DFT results

- clean α-Al2O3(0001) slab, C atom (bonded to 3 H and Si; one of 6 alike) of intact adsorbed SiMe3(NHSiMe3), coverage 0.73 per nm²: r2SCAN ΔSCF on r2SCAN+rVV10 geometries (remark: its lab check passed, but had no case like this) C 1s XPS peak position on a binding-energy scale zeroed at the adsorbate-free surface's vacuum level and calibrated with one measured line 289.26 eV
- Al3Sc in Pm-3m, L12 structure, in tension along [111], other stresses relaxed: r²SCAN separation of the aluminum–scandium neighbours most extended by the load at 12.5% applied tensile strain 3.121 angstrom, separation of the aluminum–scandium neighbours most extended by the load at 15% applied tensile strain 3.171 angstrom, separation of the aluminum–scandium neighbours most extended by the load at 17.5% applied tensile strain 3.220 angstrom, separation of the aluminum–scandium neighbours most extended by the load at 20% applied tensile strain 3.270 angstrom, separation of the aluminum–scandium neighbours most extended by the load at 22.5% applied tensile strain 3.320 angstrom, separation of the aluminum–scandium neighbours most extended by the load at 25% applied tensile strain 3.371 angstrom
- H at an interstitial site in amorphous Ga-Zn oxide (Ga:Zn = 1:2 at. ratio), 156-atom sample no. 6: HSE06 + transition-state theory with r2SCAN prefactors (remark: a learned potential made the glass; the activation energy is too high, to judge by measurements; a lower path may be missing) common logarithm of the defect's effective diffusion coefficient in cm² s⁻¹, 100 °C, EF = EC, trapping at charge -1 included -17.1, common logarithm of the defect's effective diffusion coefficient in cm² s⁻¹, 200 °C, EF = EC, trapping at charge -1 included -13.6, common logarithm of the defect's effective diffusion coefficient in cm² s⁻¹, 300 °C, EF = EC, trapping at charge -1 included -11.3, common logarithm of the defect's effective diffusion coefficient in cm² s⁻¹, 400 °C, EF = EC, trapping at charge -1 included -9.7
- gas-phase IF3 fragmenting into IF2 and atomic fluorine: CCSD(T)//ωB97X-D3(BJ) (remark: not checked against measurements) BDE at 0 K 3.09 eV
- monoclinic hafnium oxide in P2_1/c, #14, rhodium in an interstitial position, net spin 0 μB at charge +3 and 1 μB at charge +2: HSE06 total mass-weighted distortion ΔQ (+3/+2) 4.15 amu^½ Å, largest atomic displacement between the +3 and +2 charge states 0.49 angstrom
- interfacial Si in the Ir(111)/Ta-TaN(0001) coincidence interface (Ta-terminated TaN, WC structure type), one solute atom per 1.02 nm², matched at 16:13 surface cells, rotated by 13.9°, TaN strained by 2.7% and 2.7%: r²SCAN (remark: not checked against measurements; an idealized interface, with no sites tried inside the TaN; the host has moments that may be an artifact; the conductor would break within itself first) solute free-surface segregation energy, TaN fracture surface vs bulk Ir substitutional site (negative if favourable) -0.50 eV
- monoclinic (P21/c) HfO2:Ce, 12.5% cation substitution, dopants in successive adjacent cation planes perpendicular to the polar phase's c direction, stress-free, Hf28Ce4O64 cell: r2SCAN+rVV10 ρ 9.684 g/cc, effective polar phonon frequency 330 1/cm
- β-Si3N4(0001) with 6.0 surface NH2 and 6.0 surface NH species per square nanometre, reaction N-H* + Zr(NMe2)4 → N-Zr(NMe2)3* + HNMe2 (first ligand exchange), 1.50 nm² cell: ωB97M-V//r2SCAN+rVV10 (remark: r2SCAN+rVV10 missed its lab check on barriers) surface reaction barrier from the adsorbed reactant, E_act 0.81 eV, relative energy of the transition state (zero = separated reactants) -0.17 eV, reverse barrier height with respect to the products in their adsorbed state 0.74 eV, effective energy barrier including the desorption step (largest climb from any state to any later state) 0.81 eV
- (0001)-oriented α-quartz (SiO2) with 9.7 × 10¹⁴ geminal surface hydroxyls per cm², etch step (*O)2SiF2 + CH3F(g) → (*O)SiF3 + *OCH3 (CH3F breaking the Si-O back bond), 1.44 nm² cell: r2SCAN+rVV10 d(Si–F) of the new bond in the product 1.58 angstrom, d(O–C) of the new bond in the product 1.43 angstrom
- Ir atom inserted into amorphous Ta75Si25, relaxed from the largest voids, mean over sites: PBEsol on r2SCAN geometries (remark: the same calculation in r2SCAN missed its lab check; a learned potential made the glass; single hops understate the barrier to diffusion) lowest single-hop migration barrier 1.16 eV, E_sol at the TS of the minimum-barrier hop (vs. bulk Ir) 1.05 eV
- tantalum nitride in P-6m2, #187, tungsten dopant on a tantalum site, rich limits set by the pure elements or spontaneous vacancies, ignoring other compounds: optB86b-vdW on r2SCAN geometries (remark: not checked against measurements) dissolution energy of W from bulk W (Ta-rich) 1.60 eV, dissolution energy of W from bulk W (N-rich) -1.07 eV
- stepwise complex formation equilibrium [VCl5(H2O)] + Cl⁻ ⇌ [VCl6]⁻ + H2O in aqueous medium: r2SCAN-D4/SMD//B3LYP-D4 with 12 explicit outer waters (remark: the same calculation in ωB97M-V/SMD missed its lab check; the method's mean absolute error on like measurements is 1.9 log units; a species often fell apart among outer waters) binding constant expressed as log10 K at 25 °C -5.5